DFT results

| crystal | space group | method | shear modulus μ [GPa] | elastic modulus [GPa] | Poisson's ratio ν | mass density [g/cc] | inverse volume compressibility [GPa] | universal elastic anisotropy index |
|---|---|---|---|---|---|---|---|---|
| Hf4Ga3 | P6/mmm | r2SCAN meta-GGA | 99.2 | 236 | 0.19 | 11.9 | 126 | 0.03 |
| Ti2RuPt5 | Pbam | r2SCAN meta-GGA | 138 | 353 | 0.28 | 16.4 | 263 | 0.25 |